First-principles data

Within DFT-PBE, ZrTi2GeO8 (P2) is found to have a mean electron effective mass of 1.10 m_e. NaLaHfZrO6 (F-43m) was studied in DFT-PBE, where its mean electron effective mass equals 3.13 m_e. SnSi6C7 (R3m) (-2% biaxial strain in the (11-20) plane) was studied in DFT-PBE, where its mean electron effective mass equals 0.40 m_e. titanium manganese oxide (TiMn3O6) (R3) was studied in PBE+rVV10L (remark: doubtful), where its mean electron effective mass equals 2.14 m_e. Experiment gives CdTe (F-43m) an electron mass of 0.096 m_e (zincblende, 298 K). cadmium telluride (CdTe) was studied in DFT-PBE, where its mean electron effective mass equals 0.07 m_e. Within SCAN, barium strontium zirconium oxide (BaSrZr2O6) (I-42m) is found to have a mean electron effective mass of 0.70 m_e. tungsten molybdenum telluride (WMo3Te8) (Pmm2) ((010)-plane biaxial strain: -1.6%) was studied in DFT (LDA) (remark: doubtful), where its mean electron effective mass equals 0.44 m_e. strontium aluminum zirconium oxide (SrAl2ZrO6) (I-42m) (P = 10 GPa) was studied in DFT-PBEsol, where its mean electron effective mass equals 1.16 m_e. Within DFT-PBEsol, potassium tantalum niobium oxide (K3TaNb2O9) (Cm) ((001)-plane biaxial strain: +3%) is found to have a mean electron effective mass of 0.54 m_e. Ba6SiGeO10 (I-42m) (+1% biaxial strain in the (110) plane) was studied in DFT-PBEsol, where its mean electron effective mass equals 0.48 m_e. Within DFT-PBEsol, SnGeO2 (P4mm) is found to have a mean electron effective mass of 0.25 m_e. TiZr2SiO8 (Cmm2) was studied in PBE+U (remark: doubtful), where its mean electron effective mass equals 1.60 m_e. orthorhombic SrSnO3 (Pnma) (+2% uniaxial strain along [010]) was studied in DFT-PBE, where its mean electron effective mass equals 0.41 m_e. Within PBEsol+D3(BJ), indium gallium aluminum phosphide (In3Ga2AlP6) (Cm) (at the lattice parameters of In3Ga2AlAs6) (remark: doubtful: the gap is so narrow that the bands may be inverted) is found to have a mean electron effective mass of 0.03 m_e. Within rev-vdW-DF2, SnGe7S2Se6 (Pm) ((001)-plane biaxial strain: +1.6%) (remark: doubtful) is found to have a mean electron effective mass of 0.27 m_e. Within PBEsol+D3(BJ), sodium sulfide (Na2S) (P4_2/mnm) is found to have a mean electron effective mass of 0.30 m_e. lead tin hafnium oxide (Pb2SnHf3O9) (P-3m1) was studied in DFT-PBE, where its mean electron effective mass equals 0.28 m_e. tungsten molybdenum oxide (WMoO6) (P4cc) ((110)-plane biaxial strain: +2%, cell clamped out of plane) was studied in revPBE, where its mean electron effective mass equals 0.23 m_e. LiSbOTe (R3m) was studied in DFT-PBEsol, where its mean electron effective mass equals 0.27 m_e. Within rev-vdW-DF2, zinc lead oxide (ZnPbO2) (P4mm) (remark: doubtful) is found to have a mean electron effective mass of 0.76 m_e. Within DFT-PBE, pyrochlore La2Ti2O7 is found to have a mean electron effective mass of 0.91 m_e. MgPb2TeO6 (Fm-3m) ((001)-plane biaxial strain: -0.75%) was studied in DFT-PBEsol, where its mean electron effective mass equals 0.47 m_e. Within GLLB-SC, Zn6S5Se (P3m1) is found to have a mean electron effective mass of 0.19 m_e. Within GLLB-SC, Sn2S3Se (Imm2) (+2.4% uniaxial strain along [100]) is found to have a mean electron effective mass of 0.43 m_e.